Calculated properties

## amorphous 2:1:1 indium-gallium-zinc oxide, O atom (bonded to 2 In and 1 Zn at 1.96 to 2.09 Å), defect-free quenched configuration #4
r2SCAN with semicore states results
remark: such values missed their lab check; a learned potential made the glass
¹⁷O C_Q: 5.17 MHz

## amorphous In-Zn oxide (In:Zn = 1:2), O atom (bonded to 1 In and 3 Zn; 3.69 Å from the defect) at an O vacancy holding two H (charge 0; as two H on metals; the missing O was bonded to 2 In and 2 Zn; nearest metals Zn at 1.9 Å, In at 2.1 Å, In at 2.2 Å, Zn at 3.0 Å and Zn at 3.3 Å)
r2SCAN results
remark: such values missed their lab check; a learned potential made the glass
¹⁷O C_Q: -3.10 MHz
quadrupolar asymmetry: 0.21

## non-crystalline InGaZnO4 formed by cooling at 3 kelvin per picosecond, O atom (bonded to 1 Ga and 2 Zn at 1.87 to 1.95 Å), defect-free quenched configuration #8
r2SCAN with semicore states results
remark: such values missed their lab check; a learned potential made the glass
¹⁷O C_Q: -3.76 MHz

## amorphous In2O3 (a-In2O3), O atom (bonded to 4 In; 2.59 Å from the defect) at interstitial H (charge -1; as H on metal; nearest metals In at 1.8 Å, In at 2.0 Å, In at 2.5 Å, In at 3.3 Å and In at 3.7 Å)
HSE06 on r2SCAN geometries results
remark: such values missed their lab check; a learned potential made the glass; usually not the lowest form at this charge
¹⁷O C_Q: -2.25 MHz